| Crystal | Symmetry | Case | Theory | Remark | Result |
|---|---|---|---|---|---|
| tetragonal magnesium cadmium zinc sulfide (MgCdZn6S8) | P-42m, #111 | - | GGA-PBE | - | total (electronic + ionic) dielectric constant 9 |
| tetragonal titanium hafnium carbide (Ti2HfC3) | I4/mmm, #139 | - | GGA-PBEsol | - | bulk resistivity × MFP, basal plane 33.24 10⁻¹⁶ Ω m²; bulk resistivity × MFP, c direction 30.05 10⁻¹⁶ Ω m²; Poisson's ratio (Hill) 0.210; longitudinal sound velocity vl (polycrystalline) 7.933 km/s; S-wave velocity of the polycrystalline material 4.805 km/s; Debye characteristic temperature from elastic data 716.0 K |
| orthorhombic anhydrous magnesium chloride | Pnnm, #58 | - | r2SCAN meta-GGA | without LO-TO splitting | highest optical phonon frequency at Γ 318 cm⁻¹ |
| monoclinic lead tin titanium oxide (Pb3SnTi2O9) | Cm, #8 | - | DFT-LDA | - | ρ_calc 8.743 g/cm3; average nearest-neighbor distance ⟨dNN⟩ 2.013 Å; cell length a 9.797 Å; b-axis lattice constant 5.554 Å; unit cell dimension c 6.842 Å; lattice parameter β (conventional cell) 90.99 ° |
| monoclinic Hg4SSeTe2 | Pm, #6 | under 1.5 GPa pressure | Stillinger-Weber (force field) | - | volume per atom 29 Å^3/atom |
| orthorhombic zirconium tantalum titanium silicide (ZrTaTi2Si4) | Pmmm, #47 | -1.2% biaxial strain parallel to (100) | GGA-PBEsol | - | calculated E_gap 0.0 eV |
| hexagonal Hf-Cu-Sn compound Hf5CuSn3 | P6_3/mcm, #193 | -1% biaxial strain parallel to (0001) | GGA-PBE | doubtful: it includes the strain energy of another functional's geometry | E_strained − E_unstrained 15.07 meV/atom |
| WMoSb2Cl2 | P-6m2 | - | rVV10 | - | net spin moment 0.1 μB/atom |